Computed values

Calculations on a C vacancy with added 3 H near the interface of nitrided SiO2 on the polar faces of 4H-SiC (3.8 Å into the 4H-SiC from interface 1 (4H-SiC Si face (0001), SiO₂ nitrided)) with r²SCAN (remark: one site in one model; not checked against measurements) yield a passivation reaction energy (negative if exothermic) exchanging atoms with H2 molecules (Fermi level at mid-gap of 4H-SiC) of -0.60 eV. Calculations on the reaction PH3(g) → PH2* + H* (dissociative adsorption) at the two atoms of one dimer (bare Si and bare Si) on 3C-SiC(001)-2×1 with the rest of the surface covered by H (1.52 nm² supercell) with rev-vdW-DF2//r2SCAN+rVV10 (remark: not checked against measurements) yield an adsorption energy before reaction (negative if bound) of -1.02 eV and a reaction energy (from the separated reactants to the product) of -2.95 eV. Calculations on Sn diffusing along the Cu(111)/TiN(111) CSL interface (Ti termination) (4:3 surface unit cells, twist angle 30°, in-plane strain in TiN of -2.4% and -2.4%) with RPBE (remark: the same calculation in r2SCAN missed its lab check; an idealized interface) yield a segregation energy from its most stable site in bulk Cu (negative if bound) of -0.41 eV. Calculations on cerium incorporated on the tungsten sublattice in WO₃ (P2₁/c, #14) with DD-RSH-CAM (remark: less sure for a partly filled d or f shell; a charge may not be stable; not checked against measurements) yield a transition level above valence band (+2/+1) of 1.55 eV, a transition level below conduction band (+2/+1) of 2.31 eV, a transition level above valence band (+1/0) of 1.71 eV and a transition level below conduction band (+1/0) of 2.15 eV. With r2SCAN+rVV10//rev-vdW-DF2, we obtain for the reaction Ti(CH₃)Cl₃* + SiCl₃* → Ti(CH₃)Cl₂* + SiCl₄* on Si/Ti-terminated C54-TiSi₂(131) (axes a < b < c) (remark: the same calculation in rev-vdW-DF2 missed its lab check; the saddle has no imaginary mode on a rigid slab) an activation barrier from the separately adsorbed reactants of 1.55 eV. With optB88-vdW//rev-vdW-DF2, we obtain for the reaction CHCHCHCHCH* → CHCHCHCHC* + H* on Si-terminated Mo5Si3(110) (remark: the same calculation in rev-vdW-DF2 missed its lab check) an activation barrier from the adsorbed reactant of 1.00 eV. Calculations on Hf on Al's site next to interstitial H in alpha-Al2O3 (R-3c) (charge -2) with r²SCAN (remark: such values missed their lab check) yield an initial-state O 1s binding-energy shift from the perfect crystal (one atom 3.1 Å from the defect's centre) of -0.52 eV, an initial-state O 1s binding-energy shift from the perfect crystal (one atom 3.5 Å from the defect's centre) of -1.08 eV and an initial-state O 1s binding-energy shift from the perfect crystal (one atom 4.9 Å from the defect's centre) of -1.18 eV. Calculations on an In atom (bonded to 4 O and 1 H; to 6 O without the defect; 1.77 Å from the defect) at an O vacancy holding one H (charge -1; as H on metal; the missing O was bonded to 3 In and 2 Zn; nearest metals In at 1.8 Å, Zn at 2.1 Å, In at 2.3 Å, In at 2.8 Å and Zn at 2.9 Å) in a-In-Zn-O (cation ratio In:Zn = 1:2) with LAK on r2SCAN geometries (remark: such values missed their lab check, which had only other elements; a learned potential made the glass; it may ionize in a larger cell; metals trap two of the electrons, and in HSE06 such forms are almost never as stable as charge +1) yield a quadrupole coupling C_Q of ¹¹⁵In of -386 MHz. Calculations on arsenic incorporated on the oxygen sublattice in baddeleyite (ZrO₂) (4e site, 3 Zr + 1 O neighbors, mean distance 2.21 Å) with r²SCAN yield a Bader charge of the As atom (defect charge +7) of 2.75 e. Calculations on Sr on Hf's site in HfZrO4 (Pc) (net spin 0 μB at charge 0 and 1 μB at charge -1) with HSE06 (remark: one charge is never the lowest (negative U)) yield a transition level above valence band (0/-1) of 1.38 eV and a transition level below conduction band (0/-1) of 4.24 eV. With RPBE//rev-vdW-DF2, we obtain for the bond-breaking step CH₃CH₂OH* → CH₃CH₂O* + hydrogen adatom on ruthenium (0001) with a preadsorbed CH₃ density of 5.9 nm⁻² (supercell area of 1.02 nm²) (remark: not checked against measurements) a reaction energy (each species adsorbed separately) of -0.54 eV. With B3LYP-D4/C-PCM, we obtain for the fourth transition state in the aqueous cleavage of the Si-O bond of SiF3-OGa(OH)2(H2O) (a cluster model of a silicate of Ga) by HF with H3O⁺ (3 further explicit waters, etchant at 1 mol/L, its parts already together, associative path; at this point: Si-O breaks) a Si-O distance (bond to the leaving group) of 2.876 Å and a magnitude of the imaginary frequency of 80 cm-1. Calculations on a surface Hf atom (bonded to 5 O, and to O of the adsorbate; 1.1 Å below the adsorbate-free surface's top heavy atom) beside intact adsorbed CF3COOH on bare m-HfO₂(1̄11) surface (adsorbed at a surface density of 0.76 × 10¹⁴ per cm²) with r2SCAN ΔSCF on r2SCAN+rVV10 geometries (remark: its lab check passed, but had no case like this; at best metastable, as a reacted form is lower; a bond of the surface opens; less sure for a transition metal in a compound) yield a core-level Hf 4f7/2 binding-energy shift (relative to the substrate's own line) of -0.04 eV, an initial-state part of the Hf 4f7/2 shift (relative to the substrate's own line) of -0.21 eV and a final-state (screening) part of the Hf 4f7/2 shift (relative to the substrate's own line) of 0.17 eV. With RPBE//rev-vdW-DF2, we obtain for SiCl4 adsorbed on Si-terminated NiSi2(111) precovered with 5.2 Cl per nm² (1.15 nm² cell) (remark: the same calculation in rev-vdW-DF2 missed its lab check on clean surfaces) an adsorption energy (negative if bound) of 0.19 eV and a change in adsorption energy from the clean surface (positive if weaker) of -0.04 eV. With r²SCAN, we obtain for a Zn atom (bonded to 4 O at 1.92 to 2.10 Å) in amorphous InGaZnO_x (In/Ga/Zn molar ratio 1/3/6) (pristine, quenched model 8) (remark: such values missed their lab check; a learned potential made the glass) a quadrupole coupling C_Q of ⁶⁷Zn of 20.3 MHz and a field-gradient asymmetry η of 0.87. With r2SCAN+rVV10//rev-vdW-DF2, we obtain for CH₂C* dissociation to CHC* and H* on NiSi(010) with mixed Ni/Si termination (indexed with b < a < c) (remark: the same calculation in rev-vdW-DF2 missed its lab check) an activation barrier from the adsorbed reactant of 1.47 eV. Calculations on a Zn atom (bonded to 4 O and 1 H; to 4 O without the defect; 1.96 Å from the defect) at an O vacancy holding one H (charge +1; as H on metal; the missing O was bonded to 2 In, 1 Ga and 1 Zn; nearest metals Ga at 1.9 Å, Zn at 2.1 Å, In at 2.3 Å, In at 2.7 Å and In at 3.2 Å) in amorphous In-Ga-Zn oxide (In:Ga:Zn = 3:2:1) with LAK on r2SCAN geometries (remark: such values missed their lab check; a learned potential made the glass) yield a quadrupole coupling C_Q of ⁶⁷Zn of 21.1 MHz. With HISS, we obtain for the Si vacancy plus 3 H near the interface of SiO₂ on Si₀.₇₅Ge₀.₂₅(001) pseudomorphic to Si (within Si₀.₇₅Ge₀.₂₅, 3.5 Å from interface no. 1) (remark: one site in one model; shallow levels aren't counted) a stable charge with the Fermi level at the VBM of Si0.75Ge0.25 of 0.00 e and a stable charge with the Fermi level at the CBM of Si0.75Ge0.25 of -1 e. Calculations on an O atom (bonded to 1 In and 2 Ga; 3.31 Å from the defect) (the higher in coupling of 2 such) at interstitial H (charge -1; as a hydroxyl; nearest metals Ga at 2.4 Å, Ga at 2.5 Å, In at 2.6 Å, Ga at 2.8 Å and In at 3.2 Å) in amorphous InGaZnO_x (In/Ga/Zn molar ratio 2/3/1) with LAK on r2SCAN geometries (remark: such values missed their lab check; a learned potential made the glass; the structure isn't a minimum in HSE06; metals trap two of the electrons, and in HSE06 such forms are almost never as stable as charge +1) yield a quadrupole coupling C_Q of ¹⁷O of 6.17 MHz. Calculations on a single Mn adatom on bare GaAs(110) (unreacted with the surface) with rev-vdW-DF2 (remark: the same calculation in r2SCAN+rVV10 missed its lab check) yield a binding energy against the free atom (positive if bound) of 2.15 eV. With RPBE//r2SCAN+rVV10, we obtain for a neutral S atom on Si's site in clean Si(001)-2x1, Ge top layer (2.36 nm² supercell) (remark: r2SCAN+rVV10 missed its lab check; its electronic state is in doubt; may include the trapping of the dopant's carrier; the dopant has lost some of that site's bonds) a segregation energy from the ninth atomic layer to the sixth atomic layer (negative if favourable) of -0.08 eV. With ωB97M-V/C-PCM//B3LYP-D4, we obtain for the wet-etch step in which aqueous F⁻ together with NH₄⁺ breaks the Si-N bond of Si(CH₃)(NH₂)₂-NHSiH₃ (cluster model for SiCN) (3 extra explicit H2O, [preassociated etchant] = 1 M, associative mechanism) (remark: this method missed its lab check; probably overstates the barrier, as another protonated group would leave first; ωB97M-V's Si-N barriers are far below those from measured etch rates) a Gibbs energy barrier at 25 °C (largest rise from the reactants or any minimum reached first) of 71.2 kJ/mol and a log10 of the Eyring rate per bond in s⁻¹ (25 °C, 1 mol/L of preassociated etchant) of 0.3. Calculations on an O atom (bonded to 1 In, 1 Ga and 2 Zn; 2.96 Å from the defect) at an O vacancy holding one H (charge -1; as H on metal; the missing O was bonded to 3 In and 1 Zn; nearest metals In at 1.8 Å, In at 2.1 Å, Zn at 2.2 Å, In at 2.3 Å and Ga at 3.2 Å) in amorphous InGaZnO_x (In/Ga/Zn molar ratio 2/1/1) with LAK on r2SCAN geometries (remark: such values missed their lab check; a learned potential made the glass; it may ionize in a larger cell; metals trap two of the electrons, and in HSE06 such forms are almost never as stable as charge +1) yield a quadrupole coupling C_Q of ¹⁷O of -2.68 MHz. With r2SCAN+rVV10, we obtain for the reaction Ti(NMe2)4 → Ti(NMe2)3* + NMe2* (dissociative adsorption) on Au(111) clean surface (1.16 nm² supercell) a zero-point correction to the activation barrier (from the adsorbed state) of -0.01 eV, a zero-point correction to the transition-state energy (relative to the separated reactants) of -0.02 eV, a zero-point correction to the adsorption energy before reaction of 0.00 eV and a zero-point correction to the reaction energy (from the separated reactants to the product) of -0.03 eV.